Crystal	Case	Functional	Remark	Result
bare Ge(100), with buckled dimers (p(2×2))	reaction ZrCl4 → ZrCl3* + Cl* (dissociative adsorption), 1.28 nm² cell	HSE06-D3(BJ)//r2SCAN+rVV10	not checked against measurements	reactant adsorption energy (negative if bound) -1.42 eV; reaction energy ΔE, separated reactants → product -1.28 eV; reaction energy ΔE, separated reactants → product, at the most favorable site found -1.34 eV
α-cristobalite SiO2(101) with 4.9 single silanols per nm²	reaction O-NbF4* + H2O → O-NbF3(OH)* + HF (co-reactant's ligand exchange; following O-H* + NbF5 → O-NbF4* + HF; the grafted Nb is bonded to one O and one OH of the surface), 1.63 nm² cell	HSE06-D3(BJ)//r2SCAN+rVV10	not checked against measurements	E_ads before reaction (negative = bound) -0.89 eV; energy of the separated products relative to the separated reactants 0.41 eV; ΔE_rxn (separated reactants → separated products, best site found) 0.18 eV; ΔE (separated reactants → adsorbed products, before desorption) -0.06 eV; desorption energy of the gas-phase product 0.47 eV
Si(110) with a single hydrogen atom chemisorbed on each first-layer silicon atom	etch step (*Si)(*SiH)2SiI + HI(g) → (*Si)(*SiH)SiI2 + *SiH2 (HI breaking the Si-Si chain bond), A_cell = 1.25 nm²	rev-vdW-DF2//r2SCAN+rVV10	not checked against measurements	E_ads of the reactant (negative if bound) -0.24 eV; ΔE (separated reactants → product) 1.56 eV; ΔE_rxn (separated reactants → product, best site found) 1.34 eV
hydroxylated α-Al2O3(0001), with 15.3 bridging OH per nm²	reaction O-H* + FeCp2 → O-Fe(C5H5)* + CpH (first ligand exchange), 1.37 nm² cell	ωB97M-V//r2SCAN+rVV10	not checked against measurements	reactant adsorption energy (negative if bound) -0.82 eV
F-terminated bixbyite In2O3(111) (3.4 F nm⁻²)	ligand transfer F* + Hacac → acac* + HF, which hands acac to a top In atom (originally bonded to 3 O and 3 F), 1.78 nm² slab cell	HSE06-D3(BJ)//r2SCAN+rVV10	not checked against measurements; the reagent may bind far more strongly at the surface's O	reactant adsorption energy before reaction (negative means binding) -0.88 eV